Calculated properties

Compound & Symmetry & Method & Remark & Result \\
\hline
RbY(TeO3)2 & Pnma & HSEsol & - & theoretical least direct gap 4.20 eV \\
GdScS3 & Pnma & optB88-vdW & in its own antiferromagnetic order & magnetic moment 0.00 μB/atom \\
CdI2-type TiCl2 & - & r2SCAN0 & - & theoretical band gap 4.03 eV \\
NaVSi2O6 & C2/c & r2SCAN0 & - & isotropic shear modulus 80.4 GPa; isotropic Young's modulus 201 GPa; isotropic Poisson's ratio 0.250; elastic constant C11 240 GPa; elastic constant C12 99.5 GPa; elastic constant C13 57.8 GPa \\